{"formula": "bare monoclinic HfO2(-111)", "case": "Cl atom (in Cl3Hf; bonded to Hf) of the adsorbed product of the step HfCl4 → HfCl3* + Cl*, coverage 0.76 per nm²", "xc": "PBEsol ΔSCF on r2SCAN+rVV10 geometries", "remark": "its lab check passed, but had no case like this; the product may have lower forms", "Cl 2p3/2 binding energy (referenced to the vacuum level of the adsorbate-free surface, calibrated to one measured line) [eV]": 204.37}
{"formula": "dipolar dissociation (DD) channel e⁻ + GeF2Br → F⁻ + [GeFBr]⁺ + e⁻ (gas phase)", "xc": "r2SCAN-D4//ωB97X-D3(BJ)", "remark": "not checked against measurements", "minimum energy thermochemically required for the reaction at 0 K [eV]": 10.25}
{"formula": "amorphous 2:1:1 indium-gallium-zinc oxide", "case": "Zn atom (bonded to 3 O; to 4 O without the defect; 1.57 Å from the defect) at an O vacancy holding one H (charge -1; as H on metal; the missing O was bonded to 1 Ga and 2 Zn; nearest metals Zn at 1.6 Å, Ga at 1.6 Å, Zn at 2.2 Å, Zn at 2.6 Å and In at 3.3 Å)", "xc": "LAK on r2SCAN geometries", "remark": "such values missed their lab check; a learned potential made the glass; the structure isn't a minimum in HSE06; it may ionize in a larger cell; metals trap two of the electrons, and in HSE06 such forms are almost never as stable as charge +1", "C_Q(⁶⁷Zn) [MHz]": 30.3}
{"formula": "Si3N4", "case": "recoiling Si atom, β-Si3N4 structure, bonded to 4 N, 182-atom cell at 0 K, kicked about 3° off [-1010], 55° from pointing at a bonded neighbour, on a line that passes 0.9 Å from the N atom 3.2 Å ahead, one trajectory after a recoil of 74 eV", "xc": "r2SCAN molecular dynamics", "ΔE_pot at 37.54 fs (relative to the pristine crystal) [eV]": 47.77, "ΔE_pot at 54.43 fs (relative to the pristine crystal) [eV]": 52.85, "ΔE_pot at 83.56 fs (relative to the pristine crystal) [eV]": 48.97, "ΔE_pot at 123.54 fs (relative to the pristine crystal) [eV]": 40.43, "ΔE_pot at 184.74 fs (relative to the pristine crystal) [eV]": 37.04, "ΔE_pot at 275.5 fs (relative to the pristine crystal) [eV]": 33.06}
{"formula": "isolated Al⁰–Cr⁰ atom pair", "case": "lowest electronic state found, unrestricted calculation", "xc": "scalar-relativistic r2SCAN", "remark": "spin-contaminated, so the true ground state's may differ", "number of unpaired electrons (n_α − n_β) at r = 0.3 Å": 1, "number of unpaired electrons (n_α − n_β) at r = 0.7 Å": 1, "number of unpaired electrons (n_α − n_β) at r = 0.8 Å": 1, "number of unpaired electrons (n_α − n_β) at r = 1.4 Å": 3, "number of unpaired electrons (n_α − n_β) at r = 1.5 Å": 3, "number of unpaired electrons (n_α − n_β) at r = 1.6 Å": 3}
{"formula": "amorphous In-Ga-Zn oxide (In:Ga:Zn = 1:3:6)", "case": "O atom (bonded to 1 In and 3 Zn; 2.52 Å from the defect) at interstitial H (charge -1; as a hydroxyl; nearest metals Zn at 2.4 Å, Zn at 2.4 Å, In at 2.6 Å, Zn at 2.7 Å and Zn at 2.7 Å)", "xc": "r2SCAN meta-GGA", "remark": "not checked against measurements; a learned potential made the glass; metals trap two of the electrons, and in HSE06 such forms are almost never as stable as charge +1; without the cell's charged background, about 0.2 eV higher per unit of positive charge; with the core hole its sign may differ", "O 1s XPS binding energy shift (initial-state approximation) referenced to the mean of all O sites in the defect-free film [eV]": 0.11, "initial-state O 1s core-level binding energy shift relative to the same atom in the defect-free structure [eV]": -0.61}
{"formula": "amorphous 2:1:3 indium-gallium-zinc oxide", "case": "O atom (bonded to 3 In and 1 Zn; 2.89 Å from the defect) at an O vacancy holding two H (charge 0; as two H on metals; the missing O was bonded to 1 In and 2 Zn; nearest metals Zn at 2.2 Å, In at 2.2 Å, Zn at 2.4 Å, In at 2.9 Å and Zn at 3.2 Å)", "xc": "HSE06 on r2SCAN geometries", "remark": "such values missed their lab check; a learned potential made the glass", "¹⁷O quadrupolar coupling constant C_Q [MHz]": 3.00}
{"formula": "InGaZnO4 (amorphous, initially bare) after HCl adsorption to a surface coverage of 1.7 per square nanometer", "case": "lateral cell area of 1.16 nm²", "xc": "r2SCAN+rVV10", "remark": "a rebuilt layer, which a real surface needn't reach; one patch of a glass that a learned potential made", "HOMO level of the slab's upper half relative to vacuum [eV]": -7.23, "conduction band minimum of the slab's upper half relative to vacuum [eV]": -5.47}
{"formula": "AlCl on Cu(111)", "case": "simulation cell of 0.9 nm² in the surface plane", "xc": "r2SCAN+rVV10//rev-vdW-DF2", "remark": "not checked against measurements; at best metastable in rev-vdW-DF2", "E_ads per adsorbate at 8.9 nm⁻² (average, negative = bound) [eV]": -2.86}
{"formula": "HCOOH(ads) → CHOH(ads) + O(ads) on Mo(110) at a F precoverage of 7.1 nm⁻²", "case": "simulation cell of 1.12 nm² in the surface plane", "xc": "rev-vdW-DF2", "remark": "this method missed its lab check on clean surfaces' barriers; the layer rearranges into a higher form than its reference, and a lower one may exist; the barrier may be too high, as the path starts above the reactants' lowest state", "activation barrier relative to the adsorbed reactant [eV]": 0.45, "reverse barrier referenced to the products adsorbed separately [eV]": 1.13}
{"formula": "BC(ads) on NiAl(110) with Al/Ni termination", "xc": "rev-vdW-DF2", "net Bader charge of the adsorbate [e]": -1.89, "work function shift on adsorption at 1 adsorbate per 0.94 nm² [eV]": 0.15, "highest harmonic vibrational frequency of the adsorbate [cm^-1]": 1185}
{"formula": "NiSi", "sg": "Pnma", "case": "free-standing 1.84 nm thick (010) film, 11 atomic layers, 300 K, current along [100]", "xc": "PBEsol on rescaled r2SCAN geometries", "remark": "not checked against measurements", "Sharvin conductance per unit width [G₀/nm]": 14.5, "ballistic conductance per unit cross-sectional area [×10¹⁵ S/m²]": 0.614, "ratio of ballistic conductance per cross-sectional area to that of the bulk": 0.939, "conductivity relative to bulk at the same constant relaxation time": 0.709}
{"formula": "gas-phase electron-impact dissociative ionization ZrH + e⁻ → H⁺ + Zr + 2e⁻", "xc": "ωB97M-V//ωB97X-D3(BJ)", "remark": "not checked against measurements; a ground state's spin is unsure; an atom's spin-orbit lowering may be too small", "minimum energy thermochemically required for the reaction at 0 K [eV]": 15.95}
{"formula": "ZB GaAs", "case": "As on the Ga site, charge +2, atom: As with 4 As at 2.48 Å, part of the defect", "xc": "r2SCAN meta-GGA", "ground-state q_Bader(As) [e]": 0.07}
{"formula": "Ta2C", "sg": "P-3m1", "case": "interstitial Cu", "xc": "r2SCAN meta-GGA", "remark": "not checked against measurements", "heat of solution of Cu from bulk copper [eV]": 4.30}
{"formula": "zinc-blende ZnS", "sg": "F-43m, #216", "case": "vacant S site, most stable geometry for each charge state", "xc": "HSE06 hybrid DFT", "remark": "not checked against measurements", "elastic dipole P at charge +2, Fermi level at the valence band maximum, with P_ij = P δ_ij (positive for expansion of the host) [eV]": 10.2}
{"formula": "gas-phase ion-pair formation e⁻ + SiHEt3 → SiEt3⁺ + H⁻ + e⁻", "xc": "PBE0-D3(BJ)//ωB97X-D3(BJ)", "remark": "not checked against measurements", "minimum energy thermochemically required for the reaction at 0 K [eV]": 9.21}
{"formula": "polar orthorhombic (Pca21) ZrO2", "case": "(001) film at 0% biaxial strain", "xc": "r2SCAN+rVV10", "average Bader charge per Zr atom [e]": 2.69, "average Bader charge per O atom [e]": -1.35}
{"formula": "polar orthorhombic (Pca21) ZrO2 with Al on 6.25% of the cation sites and F on 3.12% of the anion sites", "case": "zero external stress, one Zr30Al2O62F2 SQS supercell, one domain, index 1 for the long axis and 3 for the polar axis, pointing along P relative to fluorite", "xc": "r2SCAN meta-GGA", "remark": "not checked against measurements", "e33 [C m⁻²]": -1.57, "e31 [C m⁻²]": -2.34, "e32 [C m⁻²]": -1.93, "e15 [C m⁻²]": -0.53, "e24 [C m⁻²]": 0.79}
{"formula": "HfZrO4", "sg": "Pc", "case": "Ti on Hf's site, polar orthorhombic phase, Hf and Zr in alternate (001) planes, charge +2, spin 1, about C1 symmetry, nucleus: Zr with 7 O at 2.10 to 2.23 Å, 2.19 Å from the atom with the most spin", "xc": "PBEsol on HSE06 geometries", "remark": "not checked against measurements; a lower, rearranged state exists; the sign means little, as η is near 1", "⁹¹Zr quadrupole coupling constant C_Q [MHz]": 14.7}
{"formula": "H-passivated Si0.75Ge0.25(001)-(2×1) strained to the Si lattice constant (−1.0%)", "case": "reaction H* + H* → H2(g) (recombinative desorption) at neighbouring atoms of two dimers in one row (Si-H and Si-H), 2.36 nm² slab cell", "xc": "RPBE//r2SCAN+rVV10", "remark": "r2SCAN+rVV10 missed its lab check on barriers; one random arrangement of the alloy", "barrier height [eV]": 2.14, "activation energy of the reverse reaction starting from the adsorbed products [eV]": 0.00, "energetic span of the reaction path, desorption included (largest rise from any state to a later one) [eV]": 2.14}
{"formula": "8-formula-unit SrHfO3 perovskite supercell with 2 Ca substituted for Sr", "case": "single SQS, zero stress, space group P21/m, pseudocubic axes a ≤ b ≤ c", "xc": "GGA-PBEsol", "remark": "the same calculation in PBEsol on the r2SCAN+rVV10 structure missed its lab check", "high-frequency dielectric constant along a": 4.42, "ion-clamped dielectric constant along b": 4.44, "ε^∞_cc": 4.47}
{"formula": "•N≡Ga3 center near the SiO2 interface with polar GaN surfaces", "case": "1.0 Å into the GaN from interface 2, the N face, (000-1), of GaN against SiO2, total charge 0, reaction: among the atoms of N-H + H′2, a step that breaks H-H and forms N-H and Si-H", "xc": "HSE06 hybrid DFT", "remark": "one path at one site in one model; not checked against measurements", "IS energy vs. isolated neutral passivated site + H2(g) [eV]": 1.44, "FS energy vs. lone neutral passivated center and H2(g) [eV]": 1.44}
{"formula": "SrPdIn", "sg": "Pnma, #62", "case": "r2SCAN-relaxed structure, b < a < c", "xc": "PBEsol + Boltzmann transport with a constant mean free path", "remark": "the same calculation in r2SCAN missed its lab check; so anisotropic that a polycrystal's value can lie far from the mean", "ordinary Hall coefficient R_0 at 295 K in a weak field parallel to a (negative for electron-like carriers) [×10⁻¹⁰ m³/C]": 2.72, "normal Hall coefficient at 295 K (low field along b, negative for n-type conduction) [×10⁻¹⁰ m³/C]": -4.74, "low-field ordinary Hall coeff. (295 K, B ∥ c, n-type negative) [×10⁻¹⁰ m³/C]": 2.52, "directional mean of the ordinary Hall coefficient for ω_cτ ≪ 1 at 295 K (R_H < 0 for electrons) [×10⁻¹⁰ m³/C]": 0.167}
{"formula": "OH-terminated α-cristobalite SiO2(101) bearing 4.9 single Si–OH groups per square nanometer", "case": "C atom (in C6H16NSi; bonded to 3 H and Si; one of 2 alike) of the adsorbed product of the step O-H* + SiMe3(NEt2) → O-SiMe2(NEt2)* + CH4, adsorbed at an areal density of 0.61/nm²", "xc": "r2SCAN on r2SCAN+rVV10 geometries", "remark": "the product may have lower forms", "Bader atomic charge q(C) in the electronic ground state [e]": -0.78, "C Bader charge (core-hole state, incl. hole charge) [e]": -1.43, "core-hole-induced increase in the adsorbate's Bader electron count (overestimates CT)": 0.08}
{"formula": "TiO2(001) (anatase, hydroxylated, terminal OH at 4.7 nm⁻²)", "case": "surface O atom (bonded to H and Ti, and to Ti of the adsorbate; donating an H bond to O; 0.1 Å below the adsorbate-free surface's top heavy atom) beside the adsorbed product of the step O-H* + Ti(OiPr)4 → O-Ti(OiPr)3* + iPrOH, adsorbed at an areal density of 0.78/nm²", "xc": "r2SCAN+rVV10", "remark": "the real surface's full reconstruction is left out; the product may have lower forms", "length of the O–H bond [Å]": 0.98, "length of the O–Ti bond [Å]": 1.86, "O(surface)-Ti(adsorbate) bond distance [Å]": 2.19, "H···acceptor distance of the hydrogen bond donated to O [Å]": 2.00}
{"formula": "dissociative (e,2e) reaction of gas-phase GeCl2(CO) leading to neutral GeCl(CO) and the Cl⁺ ion", "xc": "B2GP-PLYP-D3(BJ)//ωB97X-D3(BJ)", "remark": "not checked against measurements", "minimum energy thermochemically required for the reaction at 0 K [eV]": 16.66}
{"formula": "S substituting for Al at the metastable form of the coincidence interface of Al-terminated θ-CuAl2(001) with Ta-terminated WC-type TaN(0001)", "case": "Γ = 1/1.08 atoms/nm², 3:15 interface supercell, twisted by 15°, TaN lattice strained 0.1% and -3.7%", "xc": "RPBE", "remark": "the same calculation in r2SCAN missed its lab check; an idealized interface, with no sites tried inside the TaN; the clean interface may be only metastable; the fracture surfaces are metastable; the conductor would break within itself first", "change in Griffith work of interfacial separation per solute atom (Rice-Wang, negative if embrittling), solute on the CuAl2 fracture surface [eV]": -2.28}
{"formula": "amorphous 2:1:2 indium-gallium-zinc oxide", "case": "O atom (bonded to 1 In and 3 Zn; 3.81 Å from the defect) at an O vacancy holding one H (charge -1; as H on metal; the missing O was bonded to 2 In and 2 Zn; nearest metals In at 2.2 Å, In at 2.2 Å, Zn at 2.5 Å, Zn at 2.9 Å and Zn at 3.0 Å)", "xc": "HSE06 on r2SCAN geometries", "remark": "such values missed their lab check; a learned potential made the glass; it may ionize in a larger cell; metals trap two of the electrons, and in HSE06 such forms are almost never as stable as charge +1; includes a lasting rearrangement of the glass", "¹⁷O quadrupolar coupling constant C_Q [MHz]": 1.35}
{"formula": "YRh2Si2", "sg": "I4/mmm, #139", "xc": "RPBE + Boltzmann transport", "remark": "the same calculation in r2SCAN missed its lab check", "phonon-limited electrical resistivity along a at 373 K [μΩ cm]": 35.3, "ρ_ph along the c axis at 373 K [μΩ cm]": 17.0, "phonon-limited electrical resistivity at 373 K, averaged over directions [μΩ cm]": 26.0}
{"formula": "the gas-phase dissociation Al(OH)3 → Al(OH)2 + OH", "xc": "PBE0-D3(BJ)//ωB97X-D3(BJ)", "remark": "not checked against measurements", "0 K bond dissociation energy [eV]": 5.26}
{"formula": "bond cleavage in gaseous ReOF3⁻ yielding ReF3⁻ and a neutral O atom", "xc": "ωB97M-V//ωB97X-D3(BJ)", "remark": "not checked against measurements", "dissociation energy (T = 0 K) [eV]": 7.13}